Compound, Method, Remark, Result
HfSe₃(001) with a ZnSiAs₂(100) overlayer, r2SCAN+rVV10 with HSE06 band edges, -, ΔEv (ZnSiAs₂ relative to HfSe₃) 0.38 eV; ΔEc (ZnSiAs₂ relative to HfSe₃) 1.25 eV
"ZnGeP₂(110) with an AgAlS₂(110) overlayer, lattice match 2", r2SCAN+rVV10 with dielectric-dependent hybrid r2SCAN band edges, this method missed its lab check, ΔEv (AgAlS₂ relative to ZnGeP₂) -1.45 eV; ΔEc (AgAlS₂ relative to ZnGeP₂) 0.48 eV
MoSe₂(0001) with a CsICl₂(0001) overlayer, r2SCAN+rVV10 with HSE06 band edges, -, ΔEv (CsICl₂ relative to MoSe₂) -0.93 eV; ΔEc (CsICl₂ relative to MoSe₂) 0.87 eV
Al₄CO₄(110) with a hexagonal BN(0001) overlayer, r2SCAN+rVV10 with HSE06 band edges, -, ΔEv (BN relative to Al₄CO₄) 0.60 eV; ΔEc (BN relative to Al₄CO₄) 0.91 eV
AlP(100) with an As₂Te₃(001) overlayer, r2SCAN+rVV10 with HSE06 band edges, -, ΔEv (As₂Te₃ relative to AlP) 1.02 eV; ΔEc (As₂Te₃ relative to AlP) -0.58 eV
Rb₂CaH₄(001) with a ZrS₂(0001) overlayer, r2SCAN+rVV10 with HSE06 band edges, -, ΔEv (ZrS₂ relative to Rb₂CaH₄) -0.95 eV; ΔEc (ZrS₂ relative to Rb₂CaH₄) -3.71 eV
R-3 BaSnF6(01-12) on Pnma K2SO4(010), r2SCAN+rVV10 with HSE06 band edges, -, ΔEv (BaSnF₆ relative to K₂SO₄) -2.58 eV; ΔEc (BaSnF₆ relative to K₂SO₄) -2.41 eV
Li₂PdO₂(011) with a Ba₅Nb₄O₁₅(0001) overlayer, r2SCAN+rVV10 with HSE06 band edges, -, ΔEv (Ba₅Nb₄O₁₅ relative to Li₂PdO₂) -2.31 eV; ΔEc (Ba₅Nb₄O₁₅ relative to Li₂PdO₂) -1.45 eV
Sr₂Ta₂O₇(010) with a Pb₂ZrTiO₆(100) [perovskite (110)] overlayer, r2SCAN+rVV10 with HSE06 band edges, -, ΔEv (Pb₂ZrTiO₆ relative to Sr₂Ta₂O₇) 1.75 eV
P-4m2 HgCdTe2(001) [zincblende (100)] on Fm-3m PbTe(100), r2SCAN+rVV10 with HSE06 band edges, -, ΔEv (HgCdTe₂ relative to PbTe) -0.40 eV
Fm-3m Li2O(111) on Pbcm PbO(100), r2SCAN+rVV10 with HSE06 band edges, -, ΔEv (Li₂O relative to PbO) 0.38 eV; ΔEc (Li₂O relative to PbO) 4.15 eV
"AgGaSe₂(103) with an AgInS₂(103) overlayer, lattice match 4", r2SCAN+rVV10, not checked against measurements, ΔEv (AgInS₂ relative to AgGaSe₂) -0.24 eV; ΔEc (AgInS₂ relative to AgGaSe₂) -0.26 eV